Computed values

Cl substituting for Co at the coincidence interface of B20 CoSi(001) with TiN(001), 0.77 nm² of interface per solute atom, surface cell ratio 4:9, relative rotation 0°, residual TiN strain -2.4% / -2.4%
functional: PBEsol
remark: not checked against measurements; an idealized interface, with no sites tried inside the TiN; the interface was relaxed in a higher electronic state; the solute relaxes over 1 Å off that site
ΔE_seg for the lowest-energy segregation site, bulk CoSi substitutional reference (negative = attractive): -3.93 eV

Cu-for-Co substitution at the B20 CoSi(001)‖TaN(0001) (WC type, Ta-terminated) coincidence interface, solute in place of Co, 1.8 Å away from the interface plane, areal density one solute per 1.54 nm², 8:21 cell matching, rotation angle 0°, TaN in-plane strains of -0.5% and -1.5%
functional: r2SCAN
remark: not checked against measurements; an idealized interface, with no sites tried inside the TaN; r2SCAN probably overstates its magnetism; the host has moments that may be an artifact; the interface was relaxed in a higher electronic state
energy of the segregated solute minus that of the solute on a substitutional site in bulk CoSi: -0.48 eV